DFT results

Co2O7SiW [Cm] / DFT (PBEsol) / mean Si-site bond distance (CN = 5) 1.848 angstrom